Simulation summary

monoclinic HfO2 (P21/c), interstitial W, charge +3, spin 1/2, about C1 symmetry, nucleus: Hf with 7 O at 2.04 to 2.25 Å, 3.86 Å from the atom with the most spin
functional: HSE
spin density integrated over the atom's Voronoi cell: 0.003 electrons
d contribution to the site's PAW-sphere spin magnetisation: 0.003 electrons

diamond cubic Si (Fd-3m), interstitial Zr, charge +2, spin 1, about C3v symmetry, nucleus: Si with 4 Si at 2.35 Å, 6.12 Å from the atom with the most spin, mean of 6 alike
functional: r2SCAN on HSE06 geometries
spin density integrated over the atom's Voronoi cell: 0.009 electrons